DFT results

- antiperovskite Sr3SnO: LDA bulk modulus B 56 GPa
- Zr2Nb, (100) surface slab, ≈8-Å-thick layer: GGA-PBEsol electron work function 3.40 eV